Calculated properties

Within PBE+D3(BJ), a 2D sheet of Bi2SSeTe in R3m, #160 (1 monolayer) is found to have a formation energy of -0.30 eV/atom.

Within PBE, In on the Mg site in rutile MgF2 in P42/mnm, #136 (1 of 8 replaced) (remark: doubtful: the moment doesn't fit the electron count, so bands are partly filled on this k-mesh) is found to have a net spin moment of the cell of 0.631 μB and a largest spin moment on one atom of 0.281 μB.

the Ta (110) surface in Im-3m, #229 (thickness t = 7.0 Å) was studied in LDA, where its density of states within about 0.2 eV of the Fermi level equals 1.358 states/eV per atom.

The (001) surface of In2O3 in C2/m (13.2 Å film) was studied in MACE-MPA-0 (machine-learned potential), where its surface energy equals 0.77 J/m2.

Within LDA, ruthenium vanadium oxide (RuVO3) in R3c, #161 is found to have a largest spin moment on one atom of 0.967 μB.

Within PET-OMat-S (machine-learned potential), a (110)-oriented surface of NbRuCoAl intermetallic in P4mm, #99 (thickness t = 6.5 Å) is found to have a surface energy of 1.97 J/m2.

CuZnSSe in P3m1, #156 was studied in PBE, where its density of states within about 0.2 eV of the Fermi level equals 0.485 states/eV per atom and its mean Fermi velocity equals 3.853 10⁵ m/s.

Within r²SCAN, a film with its surfaces parallel to the (10-10) planes of titanium sulfide (TiS) (approximately 8 Å thick, with Te on the outermost S sites) is found to have a magnetic moment of 0.34 μB/atom.